Computed values

We ran DFT-r2SCAN on Th3Ni3Sn4 (I-43d, no. 220) and found that its E_form is -0.6 eV/atom.
When Gd2SnO5 (Pnma, no. 62) is calculated with DFT-r2SCAN, the E_form is -3.0 eV/atom.
We ran r2SCAN+U on NaFeTi3O8 (Cm) and found that its E_form is -2.9 eV/atom.
When Cu2CdSn3S8 (R-3m, no. 166) is calculated with r2SCAN+rVV10, the E_form is -0.5 eV/atom.
We ran DFT-r2SCAN on Ca4Al2N (Cmmm) and found that its E_form is -0.6 eV/atom.
When Hf2Cu2Ga3 (Cmcm) is calculated with DFT-r2SCAN, the E_form is -0.4 eV/atom.
We ran DFT-r2SCAN on Ti4NiAg (P4/mmm, no. 123) and found that its E_form is -0.2 eV/atom.
We ran r2SCAN+U on Bi16Ni7MoO48 (C2/m, no. 12) and found that its E_form is -1.1 eV/atom.